Calculated properties

r2SCAN+rVV10 gives stannite-type Cu2CdSnTe4 a single-axis rms displacement u_rms (Cu, 298 K) of 0.140 angstrom, a single-axis rms displacement u_rms (Cd, 298 K) of 0.138 angstrom, a single-axis rms displacement u_rms (Sn, 298 K) of 0.112 angstrom and a single-axis rms displacement u_rms (Te, 298 K) of 0.115 angstrom.